| formula | symmetry | system | theory | remark | result |
|---|---|---|---|---|---|
| Y17Bi6AlO36 | P1 | (100) surface | DFT-r2SCAN | may be polar | surface energy γ 1.1 J/m² |
| NbPd3Ta2 | Pmma | (001) surface plane | DFT-r2SCAN | - | surface energy γ 2.4 J/m² |
| Hf2S | C2/m | (001) surface plane | RPBE | - | ΔE_H (RPBE) -0.71 eV; adsorption energy of OH calculated with the RPBE functional -1.83 eV; E_ads(H) − E_ads(OH) (RPBE) 1.12 eV |
| Tb2Tl | Pmmn | - | DFT-r2SCAN | 4f moments left out; the magnetic order is undecided | magnetization M 0.3 μ_B/atom |
| hexagonal GdInO3 | - | - | r²SCAN+rVV10 | - | ΔEf -2.8 eV/atom |
| LiCuGa2Te4 | I-4 | - | r²SCAN+rVV10 | - | incompressibility 44 GPa |
| GeSbZr | P4/nmm | (001) surface plane | the study of adsorption in HSE06+D4 (starting from r²SCAN's structures) | - | HSE06-D4 Ead of H -0.23 eV; ΔE_ads(OH) at the HSE06-D4 level 0.11 eV; ΔΔE_ads(H − OH) with the D4-corrected HSE06 hybrid functional -0.34 eV |
| Al7Pt4Sc3 | C2/m | (001) surface plane | DFT-r2SCAN | - | electron work function 4.3 eV |
| Cu8Ge3 | C2/m | (112) surface plane | DFT-r2SCAN | - | surface energy γ 0.9 J/m² |
| RhGe | Pnma | - | DFT (LDA) | - | mean surface energy of the equilibrium morphology 1.752 J/m²; Wulff area fraction of the main facet family 33 %; Wulff shape flatness 1.17; elongation of the equilibrium crystal shape 1.04; sphericity of the equilibrium crystal shape 0.93; formation energy E_f of 5 nm NPs -0.383 eV/atom |
| CuGa8Sc2 | P4/mmm | interstitial F (F_{i}) | BEEF-vdW | - | Eb of one added F atom 2.47 eV; relaxation volume of one F interstitial 3.4 Å^3; change in total magnetization of the cell upon insertion of one F atom 0.00 Bohr magnetons |
| Sc2Zr3N4 | C2/m | - | r²SCAN+rVV10 | - | calculated VBM–CBM gap 0.0 eV |
| Ba3O9Sc4 | R-3m | interstitial Br (Br_{i}) | r²SCAN, against HSE06's band edges | - | donor CTL below the CB minimum 4.16 eV; acceptor level position above Ev 1.98 eV; deepest defect transition level, from the nearer of the VBM and CBM 1.98 eV |
| Mg8Hg3OsS12 | P1 | (101) surface | DFT-r2SCAN | perhaps lowered by a distortion | surface energy γ 0.5 J/m² |
| Cd2SeTe | I-42d | - | DFT-HSE06 | - | volume per atom 32 Å3/atom |
| As2STe2 | R-3m | orbitals: As S Te | r²SCAN+D3 | - | Te p-orbital character of the VBM in the freestanding monolayer 49 %; monolayer CBM As(s) fraction 6 %; monolayer CBM As(p) fraction 49 %; monolayer CBM S(s) fraction 7 %; monolayer CBM S(p) fraction 0.00 %; monolayer CBM Te(s) fraction 10 % |